Simulation summary

Q: What does HSE06 give for a (100)-oriented CaY$_{2}$O$_{2}$ surface (I4/mmm) (thickness t = 7.8 Å) (remark: doubtful: it includes the strain energy of another functional's geometry)?
A: The surface formation energy is 0.77 J/m^2.

Task: estimate the HSE06 result for a (110)-oriented InSn surface (I4$_{1}$/amd) (thickness t = 5.1 Å) (remark: doubtful: it includes the strain energy of another functional's geometry).
Answer: surface formation energy 0.40 J/m^2

Task: estimate the PBEsol+D3 result for a (100)-oriented SrTe$_{2}$ surface (I4/mcm) (thickness t = 6.9 Å) (remark: doubtful: it includes the strain energy of another functional's geometry).
Answer: surface formation energy 0.63 J/m^2

Q: What does HISS give for a (010)-oriented Ti$_{2}$NbMo$_{3}$ surface (Amm2) (thickness t = 8.7 Å) (remark: doubtful: it includes the strain energy of another functional's geometry)?
A: The surface formation energy is 2.76 J/m^2.

Q: What does r2SCAN+D4 give for a (001)-oriented Au$_{5}$Ag$_{6}$Zn surface (Immm) (thickness t = 6.0 Å) (remark: doubtful: it includes the strain energy of another functional's geometry)?
A: The surface formation energy is 1.25 J/m^2.

Q: What does HSE12s give for a (100)-oriented Cs$_{2}$PtH$_{4}$ surface (P4$_{2}$/mnm) (thickness t = 12.2 Å) (remark: doubtful: it includes the strain energy of another functional's geometry)?
A: The surface formation energy is 0.17 J/m^2.

Q: What does HSE06 give for the (100) surface of LaIrGeN (P4/nmm) (6.0 Å film) (remark: doubtful: it includes the strain energy of another functional's geometry)?
A: The surface formation energy is 1.54 J/m^2.

Q: What does PBEsol give for a (11-20)-oriented Eu$_{2}$O$_{2}$S surface (P-3m1) (thickness t = 7.7 Å)?
A: The surface formation energy is 1.03 J/m^2.